Calculated properties

| compound | symmetry | system | method | electronic density of states near the Fermi level (within about 0.4 eV) [states/eV per atom] |
|---|---|---|---|---|
| Au4InSnSb2 | I4/mmm | - | r2SCAN meta-GGA | 0.449 |
| LaRh6Ge3As | P-6m2 | Bi substituting for Ge, 1 in 9 | HSEsol | 0.271 |